Within r2SCAN molecular dynamics, one impact of a neutral 5 eV H atom on dimerized Si(100) (2×1) with a single H chemisorbed on every dimer atom (vertical incidence, aimed 0.1 Å from the highest Si, line passing 0.58 Å from an H at z = +1.4 Å and 0.10 Å from an Si at z = 0 (z up from the top), slab 0 K, depth below the host's top atom, negative above) (remark: the total energy wasn't well conserved; one trajectory, not a mean) is found to have a kinetic energy of the target slab 11.9 fs into the simulation of 1.24 eV, a kinetic energy of the target slab 14.9 fs into the simulation of 1.27 eV, a kinetic energy of the target slab 22 fs into the simulation of 0.59 eV, a kinetic energy of the target slab 29.4 fs into the simulation of 0.94 eV, a kinetic energy of the target slab 36.9 fs into the simulation of 0.25 eV and a kinetic energy of the target slab 44.8 fs into the simulation of 1.02 eV.
Within r2SCAN molecular dynamics, one impact of a neutral 50 eV Ar atom on low-cristobalite SiO2(101) carrying 4.9 non-geminal silanols per nm², with 2.5 HF per nm² added (normal incidence, impact parameters 1.30 Å to O (1.1 Å deep) and 0.26 Å to Si (2.1 Å deep), slab at 0 K, depth measured from the topmost host atom, positive inward) (remark: one trajectory, not a mean) is found to have a kinetic energy of the target slab 302.3 fs into the simulation of 7.84 eV and a kinetic energy of the target slab 464.2 fs into the simulation of 5.20 eV.